First-principles data

| Crystal | Symmetry | Method | Result |
|---|---|---|---|
| HgHF3 | P21/c | DFT (r2SCAN) | atomic volume 12 Å3/atom |
| trigonal K₄Hf₅O₁₂ | P3̄m1 | r²SCAN shifted to the HSE06 gap | photon energy hν at the 1 per micron onset of direct absorption 5.59 eV; theoretical absorption onset relative to the band gap 0.86 eV; photon energy hν at the 10 per micron onset of direct absorption 6.10 eV; absorption coefficient at 589 nm from direct transitions 0.00 per μm; ideal PCE at 0.5 μm absorber thickness (direct transitions only) 0.0 % |